polar orthorhombic HfO2 (No. 29), substitutional Ta on the Hf site (Ta_Hf), net spin 2 μB at charge -1 and 1 μB at charge -2
functional: HSE06 + one-dimensional multiphonon theory
remark: one charge is never the lowest (negative U); from an extrapolated curve; such values missed their lab check badly, and real capture can be far faster
direct multiphonon-emission cross section for conduction-band electron capture at 300 K, q = -1: 2.6e-23 cm²
direct multiphonon-emission cross section for conduction-band electron capture at 450 K, q = -1: 7.6e-21 cm²
direct multiphonon rate coefficient for electron capture at T = 300 K into the defect with initial charge q = -1: 2.2e-16 cm³/s
thermal activation energy of σ_n near 300 K, electron capture at q = -1: 0.43 eV

beta-N4Si3 (No. 176), interstitial N (N_i), net spin 1 μB at charge 0 and 0 μB at charge -1, in a metastable form at charge 0
functional: r2SCAN + one-dimensional multiphonon theory with HSE06 coupling
remark: from an extrapolated curve; near or past the s-wave limit, so it only shows fast capture; such values missed their lab check badly, and real capture can be far faster
direct multiphonon hole capture cross-section at 300 K, charge state -1: 9.9e-14 cm²